At the r2SCAN level, the 24 Zn atoms in low-density a-InGaZnO4 model with ρ = 5.53 g·cm⁻³ (quenched, defect-free, sample ID 5) (remark: not checked against measurements; a learned potential made the glass) shows a standard deviation over atoms of the initial-state Zn 1s shift of 0.34 eV, a lowest initial-state Zn 1s binding-energy shift (relative to their mean) of -0.72 eV and a highest initial-state Zn 1s binding-energy shift (relative to their mean) of 1.10 eV.